Calculations on rhombohedral Al2ScIn2N5 [No. 160] with PBEsol yield a CBM effective mass of 0.21 m_0.
Calculations on Hf2SnGeO8 [Cmmm] (-0.75% biaxial strain in the (010) plane) with PBEsol yield a CBM effective mass of 0.35 m_0.
With GLLB-SC, we obtain for hexagonal CaKCO3F [No. 187] a CBM effective mass of 0.65 m_0.
Calculations on cubic ordered Mg0.75Cd0.25O [No. 221] (biaxial ε_∥ = -1%, (111) plane) with PBE yield a CBM effective mass of 0.26 m_0.
With GFN1-xTB (tight binding), we obtain for a sheet of WMoS4 (+0.75% uniaxial strain along a shortest lattice vector) a CBM effective mass of 0.48 m_0.
With PBE, we obtain for rhombohedral Ga2In3P4As [No. 160] a CBM effective mass of 0.04 m_0.
Calculations on orthorhombic Zr3GeO8 [No. 25] with PBEsol yield a CBM effective mass of 0.49 m_0.
Calculations on orthorhombic ordered Ge1.5Si1.5N4 [No. 44] (applied [001]–[010] shear of +0.75%) with PBE yield a CBM effective mass of 0.37 m_0.